We ran DFT-HSE06 on C6H12CaCoO12 (space group No. 15) and found that its calculated minimum vertical gap between the valence and conduction bands is 4.91 eV.
We ran DFT-r2SCAN on Sc2NbC2 (space group No. 15) and found that its density of states at the Fermi level is 0.35 per eV per atom.
We ran DFT-r2SCAN on La2AuZn3Ge4 (space group No. 115) and found that its formation energy from the elements is -0.56 eV/atom.
We ran r2SCAN+rVV10 on Fr2HfSe3 (space group No. 63) and found that its formation energy from the elements is -1.58 eV/atom.
We ran r2SCAN+rVV10 shifted to the HSE06 gap on RbAlBr6 (space group No. 1) and found that its RI (long-wavelength limit) is 1.91, its electronic part of the relative permittivity (ε_el) is 3.64, its optical constant n at 589 nm is 2.03, its optical anisotropy Δn in the long-wavelength limit is 0.606, its 589 nm birefringence is 0.843 and its energy at which direct absorption first reaches 1 per micrometre is 3.35 eV.
We ran r2SCAN + SOC on NaLi2Sc3S6 (space group C2/m) and found that its hole-band spin splitting is 0.00 meV, its valence-band spin-splitting constant is 0.00 eV Å, its conduction-band spin splitting is 0.00 meV and its spin-splitting coefficient α_CB is 0.00 eV Å.
We ran r2SCAN+rVV10 on DyPaPo4 (space group No. 44) and found that its density of states at the Fermi level is 0.21 per eV per atom.
When BaAg2GeSe2S2 (space group No. 5) is calculated with r2SCAN+rVV10, the electron DOS effective mass is 0.55 m_0, the N_C (300 K) is 1e+19 per cm³, the energy separation between the two lowest conduction bands is 1.51 eV, the effective mass of holes is 0.43 m_0, the hole DOS effective mass is 0.44 m_0 and the VB effective density of states at 300 K is 7.2e+18 per cm³.